Calculated properties

MACE-MPA-0 (machine-learned potential) gives SnSO (Imma) (remark: doubtful: the cell and its end members may not have kept one structure) an energy of mixing from SnS2 and SnO2 in the Fd-3m structure of 87.14 meV/atom.